DFT results

Calculations on atomic Cl adsorbed on Ir(111) precovered with 5.8 I per nm² (1.03 nm² cell) with rev-vdW-DF2 yield a shortest adsorbate-to-substrate Cl–Ir bond distance of 2.36 Å.